- CaBi2Ta2O9 [Cmc21], Pb on Bi's site: r²SCAN with HSE06 band edges no-phonon line energy for electron trapping by the defect in charge state 0 3.14 eV, relaxation energy for electron capture in charge state 0 1.01 eV, average phonon energy ⟨ħω⟩ for electron trapping at a defect of charge 0 53 meV, lower limit on the Huang–Rhys factor for electron capture by a center of charge 0 19.0, classical barrier for electron capture by multiphonon emission at a center of charge 0 1.12 eV, luminescence band maximum for radiative capture of an electron by the defect with charge 0 2.13 eV
- YSc₃O₆ [P2₁/m, #11], Mg_Y: r²SCAN with HSE06 band edges no-phonon line energy for electron trapping by the defect in charge state 0 3.52 eV, relaxation energy for electron capture in charge state 0 1.19 eV, average phonon energy ⟨ħω⟩ for electron trapping at a defect of charge 0 50 meV, lower limit on the Huang–Rhys factor for electron capture by a center of charge 0 23.8, classical barrier for electron capture by multiphonon emission at a center of charge 0 1.15 eV, luminescence band maximum for radiative capture of an electron by the defect with charge 0 2.33 eV
- Ta₂O₃(TeO₃)₂ [P2₁/c, #14], Ti_Ta, reduced coordinates (0.37, 0.0, 0.6), position 4e: r²SCAN with HSE06 band edges (remark: further charges may be stable) no-phonon line energy for electron trapping by the defect in charge state 0 3.63 eV, relaxation energy for electron capture in charge state 0 1.32 eV, average phonon energy ⟨ħω⟩ for electron trapping at a defect of charge 0 60 meV, classical barrier for electron capture by multiphonon emission at a center of charge 0 1.01 eV, luminescence band maximum for radiative capture of an electron by the defect with charge 0 2.31 eV, emission linewidth at room temperature for electron capture by the 0 charge state 0.73 eV
- SrCaNF [R3m, #160], O_F: r²SCAN with HSE06 band edges (remark: further charges may be stable) no-phonon line energy for electron trapping by the defect in charge state 0 2.19 eV, relaxation energy for electron capture in charge state 0 0.52 eV, average phonon energy ⟨ħω⟩ for electron trapping at a defect of charge 0 42 meV, lower limit on the Huang–Rhys factor for electron capture by a center of charge 0 12.3, classical barrier for electron capture by multiphonon emission at a center of charge 0 1.33 eV, luminescence band maximum for radiative capture of an electron by the defect with charge 0 1.67 eV
- ordered CdSe₀.₅S₀.₅ [P3m1, #156], S_Cd, 1b site (1/3, 2/3, 0.48): r²SCAN+rVV10 with HSE06 band edges zero-phonon line for hole capture in charge state -1 1.12 eV, reorganization energy for hole capture by the q = -1 defect 0.62 eV, emission maximum assuming radiative hole capture by a center of charge -1 0.50 eV, emission FWHM at room temperature for hole capture in charge state -1 0.43 eV
- wurtzite gallium nitride, Bi_Ga: r²SCAN with HSE06 band edges (remark: further charges may be stable) zero-phonon line for hole capture in charge state 0 1.96 eV, reorganization energy for hole capture by the q = 0 defect 0.51 eV, average phonon energy for hole capture in charge state 0 65 meV, lower-bound estimate of the Huang–Rhys parameter S for hole trapping in charge state 0 7.9, classical energy barrier for hole capture by multiphonon emission at charge 0 1.01 eV, emission maximum assuming radiative hole capture by a center of charge 0 1.44 eV
- N-wollastonite (YSiO₂N) [C2/c, #15], v_N, 8f site at (0.1, 0.34, 0.12): r²SCAN with HSE06 band edges (remark: further charges may be stable; By its imaginary polar vibration the perfect crystal would distort at 0 K, and these numbers are for the undistorted form) no-phonon line energy for electron trapping by the defect in charge state +3 4.17 eV, relaxation energy for electron capture in charge state +3 2.21 eV, average phonon energy ⟨ħω⟩ for electron trapping at a defect of charge +3 56 meV, lower limit on the Huang–Rhys factor for electron capture by a center of charge +3 39.6, classical barrier for electron capture by multiphonon emission at a center of charge +3 0.43 eV, luminescence band maximum for radiative capture of an electron by the defect with charge +3 1.96 eV
- C17H16N2 [P-1], H vacancy, site 2i at 0.44 0.54 0.37: r²SCAN+rVV10 with HSE06 band edges no-phonon line energy for electron trapping by the defect in charge state +1 2.52 eV, relaxation energy for electron capture in charge state +1 0.27 eV, average phonon energy ⟨ħω⟩ for electron trapping at a defect of charge +1 84 meV, classical barrier for electron capture by multiphonon emission at a center of charge +1 4.62 eV, luminescence band maximum for radiative capture of an electron by the defect with charge +1 2.24 eV, emission linewidth at room temperature for electron capture by the +1 charge state 0.37 eV